According to r2SCAN-D4//ωB97X-D3(BJ), the Ir(PF<sub>3</sub>)<sub>3</sub>⁺ + H + 2e⁻ channel in electron ionization of gaseous IrH(PF<sub>3</sub>)<sub>3</sub> (remark: not checked against measurements) has a thermochemical threshold at 0 K of 10.91 eV.